Q: What does OFR2 give for a neutral O interstitial in CaMo2O4 in Cmcm (42-atom cell)?
A: The density of states within about 0.4 eV of the Fermi energy is 0.284 states/eV per atom.

Task: estimate the revTPSS result for Mo substituting for Al in Fe3Al in Fm-3m (1 in 8) (remark: doubtful).
Answer: density of states within about 0.4 eV of the Fermi energy 0.912 states/eV per atom, degree of spin polarisation around E_F -38.61 %, total spin moment m_s of the cell 49.81 Bohr magnetons and highest spin moment of any atom 2.507 Bohr magnetons

Q: What does r²SCAN+rVV10+SOC give for Ir substituting for Ag (site 2 of 2) in 4H-Ag in P63/mmc (1 in 36) (remark: doubtful: the k-mesh, or the interpolation on it, may be too coarse)?
A: The density of states within about 0.4 eV of the Fermi energy is 0.311 states/eV per atom.

Q: What does optPBE-vdW give for CaZn in P63/mmc (remark: doubtful: it relaxed to a cell whose proportions differ from the given one's by over 8%)?
A: The density of states within about 0.4 eV of the Fermi energy is 0.772 states/eV per atom.

Q: What does r²SCAN+rVV10 give for Ni replacing Pd in cubic ScCoPdZn in F-43m, no. 216 (1/8 substitution)?
A: The density of states within about 0.4 eV of the Fermi energy is 0.450 states/eV per atom.

Task: estimate the AM05 result for orthorhombic ScCo4Al8 in Immm, no. 71.
Answer: density of states within about 0.4 eV of the Fermi energy 0.709 states/eV per atom

Q: What does rVV10 give for monoclinic ScHf3Te8 in C2/m, no. 12?
A: The density of states within about 0.4 eV of the Fermi energy is 0.291 states/eV per atom.

Task: estimate the PBEsol result for Ag substituting for Cu in RhCu2Al4 in Cmmm (1 in 8).
Answer: density of states within about 0.4 eV of the Fermi energy 0.234 states/eV per atom

Task: estimate the LDA result for a neutral C vacancy defect in hexagonal CaC6 in P6_3/mmc, no. 194 (42 atoms per supercell).
Answer: density of states within about 0.4 eV of the Fermi energy 0.215 states/eV per atom

Task: estimate the WC result for neutral Si on the Mo site (6-fold site) in monoclinic Mo10Si5P in C2, no. 5 (32 atoms per supercell).
Answer: density of states within about 0.4 eV of the Fermi energy 0.715 states/eV per atom

Q: What does HSE06+D3(BJ) give for Pt3GaO8 in R-3m?
A: The density of states within about 0.4 eV of the Fermi energy is 0.421 states/eV per atom.

Q: What does r²SCAN give for a neutral He interstitial in LaY5As6 in C2/m (36-atom cell)?
A: The density of states within about 0.4 eV of the Fermi energy is 0.072 states/eV per atom.

Q: What does HISS give for neutral N in an interstitial position in tetragonal Nb2Ru in I4/mmm, no. 139 (27 atoms per supercell)?
A: The density of states within about 0.4 eV of the Fermi energy is 0.567 states/eV per atom.

Q: What does HISS give for a neutral C vacancy defect in tetragonal Ti5CN4 in I4/mmm, no. 139 (50 atoms per supercell)?
A: The density of states within about 0.4 eV of the Fermi energy is 0.306 states/eV per atom.

Q: What does BEEF-vdW give for Ga substituting for Zn in La3Pd4Zn4 in C2/m (1 in 12)?
A: The density of states within about 0.4 eV of the Fermi energy is 0.567 states/eV per atom.

Task: estimate the PBEsol result for a neutral Y vacancy defect in trigonal YGa3Al2 in P-3m1, no. 164 (36 atoms per supercell) (remark: doubtful).
Answer: density of states within about 0.4 eV of the Fermi energy 0.393 states/eV per atom